First-principles data

hydroxylated α-cristobalite SiO2(101) with 4.9 single silanols per nm², reaction O-Hf(MeCp)2(OMe)* + H2O + H2O → O-Hf(MeCp)2(OH)* + MeOH + H2O (co-reactant's ligand exchange; following O-H* + Hf(MeCp)2Me(OMe) → O-Hf(MeCp)2(OMe)* + CH4; the grafted Hf is bonded to one O of the surface), 1.63 nm² cell; HSE06-D3(BJ)//r²SCAN+rVV10 (remark: not checked against measurements); coadsorption energy of the two molecules prior to reaction (negative when bound) -1.19 eV; reaction energy ΔE, separated reactants → separated products 0.31 eV; overall reaction energy at the best site found, separated reactants to separated products -0.09 eV; ΔE_rxn from the separated reactants to the adsorbed products, prior to desorption -0.39 eV; total E_des of the two product gases 0.70 eV
hydrogen-terminated silicon (111) with one Si-H bond per top-layer atom, etch step (*Si)GeHF2 + HF(g) + H2O(g) → *SiH + GeHF3(g) + H2O(g) (HF breaking the last Ge-Si back bond, with H2O as the proton's relay), 1.15 nm² cell; RPBE//r²SCAN+rVV10 (remark: not checked against measurements); coadsorption energy E_coads of both reactant molecules (negative = bound) -0.28 eV; overall reaction energy (isolated reactants to isolated products) -0.28 eV; ΔE (separated reactants → adsorbed products) -0.13 eV; energy to remove the two co-adsorbed product molecules to the gas phase -0.15 eV